Computed values

| crystal | case | theory | remark | result |
|---|---|---|---|---|
| single-layer WSe2 nanosheet | one impact of a neutral 5 eV H atom, θin = 0°, aimed 0.1 Å from the uppermost W atom along a line 1.84 Å and 1.87 Å from top Se atoms, surface at 0 K, depth below the host's top atom, negative if above | r2SCAN molecular dynamics | one trajectory, not a mean | kinetic energy of the substrate at t = 63.8 fs 0.08 eV |
| initially bare Si(100), with buckled dimers (p(2×2)), after adding 13.5 F per nm² | one impact of a neutral 25 eV Xe atom, incident along the normal, on a line that passes 0.72 Å from F 1.0 Å above the top and 1.81 Å from Si 0.2 Å below the top, slab at 0 K, depths below the host's highest atom, negative above it | r2SCAN molecular dynamics | the total energy wasn't well conserved; one trajectory, not a mean | kinetic energy of the substrate at t = 1.3 fs 0.00 eV; kinetic energy of the substrate at t = 11.6 fs 0.00 eV; kinetic energy of the substrate at t = 22.4 fs 0.05 eV; kinetic energy of the substrate at t = 33.6 fs 1.29 eV; kinetic energy of the substrate at t = 38.6 fs 3.12 eV; kinetic energy of the substrate at t = 47.7 fs 7.73 eV |
| rearranged amorphous Al2O3 with F | one impact of a neutral 50 eV Ar atom, polar angle 0°, aim 0.1 Å from highest Al, trajectory clearing F at 1.3 Å above the top by 0.84 Å and Al at the top by 0.10 Å, T_slab = 0 K, depth origin at the host's highest atom, positive downward | r2SCAN molecular dynamics | one trajectory, not a mean; a learned potential made the glass | kinetic energy of the substrate at t = 511.5 fs 8.53 eV |
| clean Mo(110) | one impact of a neutral 75 eV Ar atom, at normal incidence, aiming point 0.1 Å from the highest Mo atom, line of incidence 0.10 Å from surface Mo and 1.47 Å from Mo at a depth of 2.1 Å, substrate at 0 K, depths relative to the highest substrate atom, positive into the substrate | r2SCAN molecular dynamics | one trajectory, not a mean | kinetic energy of the substrate at t = 0.7 fs 0.00 eV; kinetic energy of the substrate at t = 4.1 fs 0.00 eV; kinetic energy of the substrate at t = 7.5 fs 0.00 eV; kinetic energy of the substrate at t = 10.9 fs 0.00 eV; kinetic energy of the substrate at t = 14.5 fs 0.25 eV; kinetic energy of the substrate at t = 17.8 fs 11.95 eV |
| bare TiN(100) | one impact of a neutral 50 eV Ar atom, incident at 75° from the normal, on a line that passes 1.63 Å from N at the top and 1.45 Å from Ti 0.2 Å below the top, slab at 0 K, depths below the host's highest atom, negative above it | r2SCAN molecular dynamics | one trajectory, not a mean | kinetic energy of the substrate at t = 26 fs 0.00 eV; kinetic energy of the substrate at t = 30.2 fs 0.00 eV; kinetic energy of the substrate at t = 59.7 fs 0.58 eV; kinetic energy of the substrate at t = 60.5 fs 0.75 eV; kinetic energy of the substrate at t = 86.1 fs 2.91 eV; kinetic energy of the substrate at t = 121.4 fs 1.66 eV |
| clean Cu(111) | one impact of a neutral 50 eV Ar atom, θi = 75° from the normal, impact parameters b1 = 1.68 Å and b2 = 0.98 Å (both top-layer Cu), Ts = 0 K, depth = 0 at the topmost host atom, negative above | r2SCAN molecular dynamics | one trajectory, not a mean | kinetic energy of the substrate at t = 145.8 fs 0.70 eV; kinetic energy of the substrate at t = 185.9 fs 0.80 eV |
| α-quartz SiO2(0001) with 9.7 geminal silanols per nm² after substituting Cl for 6.3 OH per nm² | one impact of a neutral 50 eV Ar atom, along the surface normal, aiming point 0.1 Å from the uppermost Si atom, trajectory missing Cl 2.7 Å above the top by 1.97 Å and H 1.7 Å above the top by 1.32 Å, 0 K slab, depth d > 0 below the host's highest atom, d < 0 above it | r2SCAN molecular dynamics | the total energy wasn't well conserved; one trajectory, not a mean | kinetic energy of the substrate at t = 26.5 fs 2.42 eV; kinetic energy of the substrate at t = 30.9 fs 2.85 eV; kinetic energy of the substrate at t = 39.8 fs 16.05 eV; kinetic energy of the substrate at t = 87.7 fs 19.84 eV; kinetic energy of the substrate at t = 209 fs 15.26 eV; kinetic energy of the substrate at t = 331 fs 13.92 eV |
| initially bare monoclinic HfO2(-111), after adding 10.7 HF per nm² | one impact of a neutral 50 eV Ar atom, incidence along the surface normal, impact parameter 1.26 Å with respect to H at 0.3 Å depth and 1.79 Å with respect to F at 0.2 Å depth, surface temperature 0 K, depth counted downward from the top host atom | r2SCAN molecular dynamics | the total energy wasn't well conserved; one trajectory, not a mean | kinetic energy of the substrate at t = 170.5 fs 15.06 eV; kinetic energy of the substrate at t = 291.7 fs 11.58 eV |